Compound	Symmetry	System	Functional	Volume per atom [A^3/atom]
Cu₂GaVS₄	I4̄, no. 82	-	DFT-PBEsol	18.2
Ti₂PdNi₃Al₂	P3m1, no. 156	uniaxial [11̄00] strain of -2%	DFT-PBEsol	13.5
Ag₂TiN₂	P3̄m1, no. 164	-	hybrid DFT (HSE06)	12.5
TaCoIrAl₅	Pmm2, no. 25	-	DFT-PBEsol	14.2